Calculated properties

AlCu4Pt3(11-20) slab [R3m], d_slab = 5.4 Å
functional: EAM (force field)
surface energy: 1.91 J/m2

AlGaPt6 [I-42m]
functional: MACE-MPA-0 (machine-learned potential)
energy of mixing from Pt3Al and Pt3Ga in the I4/mcm structure: 2.225 meV/atom